Calculated properties

Task: estimate the DFT-r2SCAN result for KCsS in R3̄m, No. 166.
Answer: formation energy -1.23 eV per atom